DFT results

- HfZrO₄ (space group Pc, #7), pair made of C replacing O and Si replacing Hf (C(O)–Si(Hf)), polar orthorhombic phase, Hf and Zr in alternate (001) planes, charge +1, spin 1/2, on the O site with 2 Hf and 1 Zr at a mean 2.11 Å, about C1 symmetry, nucleus: Zr with 7 O at 2.09 to 2.26 Å, 3.12 Å from the atom with the most spin: DFT-HSE06 (remark: the isotropic part is numerically unsure by about 3 MHz; the isotropic part lacks core polarization) isotropic ⁹¹Zr hyperfine coupling a -13.5 MHz
- pristine GaAs (110) facet, C atom (bonded to 3 C) of intact adsorbed Pt(MeCp)Me3, coverage = 0.74/nm2: PBEsol ΔSCF on r2SCAN+rVV10 geometries (remark: its lab check passed, but had no case like this; partly dissociated, with a bond stretched by over 18%) core-level C 1s binding energy (from the vacuum level of the adsorbate-free surface, calibrated to one measured line) 289.30 eV
- amorphous indium-gallium oxide (1:1 In:Ga), Ga atom (neighbours O at 1.83, 1.83 and 1.86 Å; H at 1.56 Å; nearest metal Ga at 3.13 Å; 1.56 Å from the defect) at an O vacancy holding one H (charge +1; as H on metal; the missing O was bonded to 2 In and 2 Ga; nearest metals Ga at 1.6 Å, In at 2.2 Å, In at 2.3 Å, Ga at 2.6 Å and Ga at 3.6 Å): DFT-r2SCAN (remark: not checked against measurements; a learned potential made the glass; without the cell's charged background, about 0.2 eV higher per unit of positive charge; with the core hole its sign may differ) initial-state Ga 1s binding-energy shift (relative to its element's mean in the defect-free film) 0.21 eV, initial-state Ga 1s binding-energy shift (relative to the same atom without the defect) 0.31 eV
- the reaction CH3CH2I* → CH2CH2I* + H* on Mo(110) precovered with 10.7 O per nm², 1.12 nm² cell: harmonic transition-state theory on RPBE//rev-vdW-DF2 (remark: the layer rearranges into a higher form than its reference, and a lower one may exist; the layer rearranges into a lower form than its reference; the layer has a lower arrangement that the search missed; the barrier may be too high, as the path starts above the reactants' lowest state; further bonds break past the saddle) log10 of the backward rate constant in s⁻¹ (300 °C, per site at unit coverages) 6.4
- hydroxylated monoclinic HfO2(-111), with 2.3 terminal OH, 2.3 bridging OH and 2.3 H2O per nm², F atom (bonded to 2 Hf of the surface) of reacted XeF2 (split into Xe (with no bond to the surface) and 2 × F (on Hf)), coverage 0.76 per nm²: HSE06 ΔSCF on r2SCAN+rVV10 geometries (remark: not checked against measurements; other products may be lower) core-level F 1s binding-energy shift (relative to F bonded to Xe in gaseous XeF2) -1.70 eV
- H interstitial near Si₃N₄ on both polar faces of Al₀.₂₅Ga₀.₇₅N, 0.1 Å into the amorphous Si3N4 from interface 2, the N face, (000-1), of Al0.25Ga0.75N against Si3N4, bonded to 1 N at charge +1, bonded to 1 Si at charge -1, Fermi level at the VBM of Al0.25Ga0.75N, against H2 molecules: DFT-r2SCAN (remark: one site in one model; not checked against measurements) formation energy (charge +1) -2.95 eV
- 3C-SiC (space group F-43m, #216), Cu replacing Si (Cu(Si)), 3C polytype, charge +1, spin 1, about C3v symmetry, nucleus: Cu with 4 C at 2.00 to 2.03 Å, part of the defect and with the most spin: DD-PBE0 on HSE06 geometries (remark: not checked against measurements) quadrupole coupling eQVzz/h of ⁶³Cu -48.1 MHz
- reactant complex of the gas-phase protolysis MoCp2Cl2 + HCOOH → Mo(HCOO)Cp2Cl + HCl, singlet spin state: ωB97X-D3(BJ) H-Cl distance (bond that the reaction forms) 2.08 Å, H-Cl Mayer bond order (bond that the reaction forms) 0.18
- SnS-type monolayer of PbGeS₂ (Ge and S above, Pb and S below), uniform P reversal with clamped lattice, s the all-atom path length: r2SCAN+rVV10 (remark: not checked against measurements) energy relative to the start at s = 0.13 Å 21.4 meV per 4-atom cell, energy relative to the start at s = 0.25 Å 63.6 meV per 4-atom cell, energy relative to the start at s = 0.37 Å 120.3 meV per 4-atom cell, energy relative to the start at s = 0.51 Å 182.7 meV per 4-atom cell, energy relative to the start at s = 0.65 Å 209.0 meV per 4-atom cell, energy relative to the start at s = 0.81 Å 170.7 meV per 4-atom cell
- low-density non-crystalline InGaZnO₄ (mass density 4.75 g/cm³), metal with a share of the trapped electrons at interstitial H (charge -1; with two electrons trapped on metals): DFT-r2SCAN (remark: such values missed their lab check, which had only other elements; a learned potential made the glass; some sites may ionize in a larger cell; some sites include a lasting rearrangement of the glass; most sites are probably less stable than at charge +1) size of the quadrupole coupling C_Q of ¹¹⁵In (mean over 33 sites where that is In) 312 MHz, size of the quadrupole coupling C_Q of ¹¹⁵In (lowest of 33 sites where that is In) 145 MHz, size of the quadrupole coupling C_Q of ¹¹⁵In (highest of 33 sites where that is In) 485 MHz, scatter (1σ) of the size of the quadrupole coupling C_Q of ¹¹⁵In (over 33 sites where that is In) 86 MHz, size of the quadrupole coupling C_Q of ¹¹⁵In (mean over the 18 sites where it's bonded to 3 O) 316 MHz
- additional yttrium atom in an a-C:H matrix with 36 atomic percent hydrogen, q = +1, mean over supercells: r2SCAN+rVV10 on r2SCAN geometries (remark: not checked against measurements; the glass is a bond-switching model; may be too low, as a lower state was found; a lower path may be missing; an electronic state is unsure) barrier to migrate 10 Å from its lowest site 2.67 eV
- rhombohedral Bi₂Te₃, Co at an interstitial site (Coᵢ): r2SCAN+rVV10 Bader charge of the Co atom (defect charge +2) 0.46 e, Bader charge of the Co atom (defect charge +1) 0.42 e